DFT results

[vdW-DF2] copper chromium bromide (CuCrBr4) (P2/m, monoclinic), free-standing 2D crystal, 1L nanosheet: density of states within about 0.2 eV of the Fermi level = 0.679 states/eV per atom, spin polarisation near the Fermi level = 90.82 %, largest spin moment on one atom = 3.339 μB
[DFT (PBEsol)] CoCuAl2 (P4/mmm), (110) surface, 6.1 Å film: density of states within about 0.2 eV of the Fermi level = 0.565 states/eV per atom, spin polarisation near the Fermi level = -9.49 %, largest spin moment on one atom = 0.191 μB
[DFT-LDA] Ti4Al2CN (P-3m1, trigonal), (10-10) surface, 10.4 Å thick: density of states within about 0.2 eV of the Fermi level = 0.716 states/eV per atom
[DFT (PBEsol)] NaFeAs (P4/nmm), (100) surface, 5.8 Å film (remark: doubtful): density of states within about 0.2 eV of the Fermi level = 1.212 states/eV per atom